Computed values

| Crystal | Symmetry | Theory | Remark | Formation energy from the elements [eV per atom] |
|---|---|---|---|---|
| AgCdAsO4 | I-4, no. 82 | PBEsol+D3 | doubtful: it includes the strain energy of another functional's geometry | -0.9 |